First-principles data

Task: estimate the r2SCAN meta-GGA result for the Al_Hf substitution in amorphous HfO₂ and amorphous SiO₂ stacked between TiN(001) electrodes with 1.7 more O atoms per nm² (9.3 Å from the electrode's outer plane at interface 1 (with the amorphous HfO2) and 2.9 Å from the boundary between the oxides, in the amorphous HfO2, at a site bonded to 7 O, 8.6×10¹³ per cm²) (remark: one site in one model; the charge is unsure).
Answer: charge state adopted at the electrode's Fermi energy -1 e

Q: What does HSE06 hybrid DFT give for a carbon–germanium defect pair (C_O–Ge_Al) in α-aluminum(III) oxide (in its lowest form at each charge) (remark: the supercell may bias an open shell's anisotropy; not checked against measurements)?
A: The dΔE_f/dε for (001) in-plane biaxial strain (positive in tension), q = +1, εF = 0 at the VBM is -75 meV/%, the strain derivative of the defect formation energy for uniaxial stress along [100] (tensile strain positive), charge state +1, EF at the VBM, minimum over defect orientations is -39 meV/% and the formation energy change per unit tensile strain under [100] uniaxial stress, highest value over orientations, q = +1, EF at the valence band maximum is -12 meV/%.